| formula | symmetry | system | method | remark | result |
|---|---|---|---|---|---|
| LuY2Co9 | R-3m, rhombohedral | - | r²SCAN | - | density of states within about 0.4 eV of the Fermi level 0.888 states/eV per atom; spin polarisation near the Fermi level -57.94 %; largest spin moment on one atom 1.771 μB |
| D019 WIr3 | - | Ru substitutional on Ir, substitution level 1/18 | SOGGA | - | density of states within about 0.4 eV of the Fermi level 0.525 states/eV per atom |
| LaOsGe3 | I4mm | Sn substituting for Ge (6-fold site), 3.7% Sn | r²SCAN | - | density of states within about 0.4 eV of the Fermi level 0.356 states/eV per atom |
| Ru3Ir | P-6m2, hexagonal | - | PBEsol | - | density of states within about 0.4 eV of the Fermi level 0.824 states/eV per atom |
| La3Pt2AuIn3 | P-62m, hexagonal | - | WC | - | density of states within about 0.4 eV of the Fermi level 0.608 states/eV per atom |
| V6PtGa | Pm-3, cubic | - | r2SCAN+D3(BJ)-ATM | - | density of states within about 0.4 eV of the Fermi level 1.117 states/eV per atom |
| L10 AuCu | - | Si substitutional on Cu, substitution level 1/16 | LDA | - | density of states within about 0.4 eV of the Fermi level 0.300 states/eV per atom |
| Ti3B3N | Cmcm, orthorhombic | - | HISS | - | density of states within about 0.4 eV of the Fermi level 0.216 states/eV per atom |
| In4Sn5 | I4/mmm | neutral Sn vacancy (next to 6 In and 6 Sn), 27-atom cell | r²SCAN | - | density of states within about 0.4 eV of the Fermi level 0.467 states/eV per atom |
| Mg5Al9 | R-3m | neutral Mg-on-Al antisite (site 2 of 3), 56-atom cell | BLYP | - | density of states within about 0.4 eV of the Fermi level 0.419 states/eV per atom |
| A15 Nb3Ge | Pm-3n | Sn substituting for Nb, 1 in 24 | r2SCAN+SOC | - | density of states within about 0.4 eV of the Fermi level 0.794 states/eV per atom |
| MgLaSn | Fmmm, orthorhombic | - | SOGGA11 | - | density of states within about 0.4 eV of the Fermi level 0.518 states/eV per atom |
| HfCuAl2 | P4/mmm, tetragonal | Zr substitutional on Hf, substitution level 1/8 | HSE06 | - | density of states within about 0.4 eV of the Fermi level 0.284 states/eV per atom |
| Ti5Pt3 | Cmmm, orthorhombic | Pd substitutional on Pt (next to 4 Pt and 8 Ti), substitution level 1/12 | HSE06 | - | density of states within about 0.4 eV of the Fermi level 0.742 states/eV per atom |
| MnPt7 | I4/mmm, tetragonal | neutral O interstitial, simulation box of 32 atoms | HSE06 | - | density of states within about 0.4 eV of the Fermi level 0.678 states/eV per atom; spin polarisation near the Fermi level -8.62 %; largest spin moment on one atom 4.418 μB |
| FeAl6 | Cmcm, orthorhombic | - | AM05 | - | density of states within about 0.4 eV of the Fermi level 0.337 states/eV per atom |
| NbMoAg2Al4 | Pmm2 | Pd substituting for Ag (next to 2 Ag, 6 Al, 2 Mo and 2 Nb), 1 in 8 | PBEsol | - | density of states within about 0.4 eV of the Fermi level 0.646 states/eV per atom |
| Pd7Ni | Fm-3m | - | r²SCAN | - | density of states within about 0.4 eV of the Fermi level 1.258 states/eV per atom; spin polarisation near the Fermi level -49.93 %; largest spin moment on one atom 1.134 μB |
| Sc4Pd2NiZn | R-3m, rhombohedral | neutral missing Ni atom, simulation box of 32 atoms | HSE06 | - | density of states within about 0.4 eV of the Fermi level 0.555 states/eV per atom |
| MgPtPdAg | Pmmm | neutral Pd-on-Pt antisite, 32-atom cell | HSE06 | - | density of states within about 0.4 eV of the Fermi level 0.272 states/eV per atom |
| CsYbCoS3 | Cmcm, orthorhombic | - | PBEsol | doubtful | density of states within about 0.4 eV of the Fermi level 0.638 states/eV per atom; spin polarisation near the Fermi level -2.39 % |
| HfPt9Zn2 | P4/mmm, tetragonal | Pd substitutional on Pt (site 3 of 4), substitution level 1/18 | HSE06 | - | density of states within about 0.4 eV of the Fermi level 0.538 states/eV per atom |
| La2NiAgZn | P21/m | Li substituting for Ag, 12.5% Li | PBEsol | - | density of states within about 0.4 eV of the Fermi level 0.794 states/eV per atom |
| La8SiSb5 | I-4, tetragonal | neutral antisite Si on the Sb sublattice (site 1 of 2), simulation box of 28 atoms | HSE06 | doubtful: the average over energy may be far from the value at the Fermi level itself, and can even change the other way | density of states within about 0.4 eV of the Fermi level 0.766 states/eV per atom |
| Ca2PtGe2 | C2/m, monoclinic | - | r2SCAN+SOC | - | density of states within about 0.4 eV of the Fermi level 0.389 states/eV per atom |
| Sc2Ag3 | I4/mmm | - | AM05 | - | density of states within about 0.4 eV of the Fermi level 0.733 states/eV per atom |
| CaZn4Ge3 | P4/mmm, tetragonal | As substitutional on Ge (8-fold site), substitution level 1/12 | r2SCAN+SOC | - | density of states within about 0.4 eV of the Fermi level 0.170 states/eV per atom |
| CuIn | I4/m, tetragonal | - | PBEsol | - | density of states within about 0.4 eV of the Fermi level 0.371 states/eV per atom |
| TaW3Se6Te2 | Pmm2, orthorhombic | Bi substitutional on Se (site 1 of 3), with 8.33% bismuth | r2SCAN-L | - | density of states within about 0.4 eV of the Fermi level 0.439 states/eV per atom |
| Pd2AgTe4 | I41/amd, tetragonal | - | SOGGA | - | density of states within about 0.4 eV of the Fermi level 0.577 states/eV per atom |
| V3Cr2 | I4/mmm, tetragonal | - | r²SCAN | - | density of states within about 0.4 eV of the Fermi level 1.177 states/eV per atom |
| Zr3Ti3Au2 | Pmm2, orthorhombic | neutral missing Zr atom (site 2 of 2), simulation box of 32 atoms | r2SCAN+D3(BJ)+SOC | - | density of states within about 0.4 eV of the Fermi level 1.017 states/eV per atom |